Simulation summary

Calculations on a (0001) slab of rhombohedral Fe6Si (space group R-3m) (terminated by a half-occupied layer of Si, with Fe beneath) with DFT-r2SCAN yield a change in distance of the outermost Si atoms from the slab midplane on relaxation of -0.26 Å.
Calculations on a (110) slab of LTO lanthanum cuprate (terminated by a half-occupied layer of Cu, with La beneath, from the bulk band edges) with DFT-r2SCAN yield an electron affinity (EA) of 2.5 eV.
With DFT-HSE06, we obtain for a lithium-for-calcium substitution (Li_Ca) in monoclinic ScAgCaS3 (space group P21/m) a (−/0) CTL above the VBM of 0.02 eV and a (−/0) CTL below the CBM of 1.54 eV.
Calculations on a zinc vacancy defect (Vac_Zn) in monoclinic Zn2CdTe3 (space group Cc) (at (0.0, 0.25, 0.5), Wyckoff 4a) with r2SCAN+rVV10 with HSE06 band edges yield a (2−/0) CTL above the VBM of 0.38 eV and a (2−/0) CTL below the CBM of 1.63 eV.
With DFT-r2SCAN, we obtain for the (0001) surface of TlPd2Se3 (space group P-3m1) (ending in Tl over 3 Se, from the bulk band edges) an IP of 4.7 eV.
With r2SCAN+rVV10 with HSE06 band edges, we obtain for an antimony antisite on the scandium site (Sb_Sc) in rhombohedral ScSb3Te6 (space group R-3m) (growth conditions giving the lowest defect formation energy) (remark: further charges may be stable; Its formation energy is below zero at every Fermi level, so either the crystal takes up this defect in bulk, or a competing phase that would limit it isn't listed) an E_form at the VBM (q = 0) of -0.23 eV.
With DFT-r2SCAN, we obtain for the Ti–Zn exchange defect in hexagonal ZnTi2N (space group P63/mmc) (charge: 0) a formation energy of a close antisite pair of 2.94 eV.
With DFT-r2SCAN, we obtain for the (010) surface of alpha-PbO2-type GeO2 (space group Pbcn) (ending in 2 O over Ge) a filled surface-state position with respect to the VB maximum of 0.21 eV, a bulk CBM minus lowest unoccupied surface-state energy of 0.28 eV and a mean of the two principal surface stresses (tension positive) of 3.9 N/m.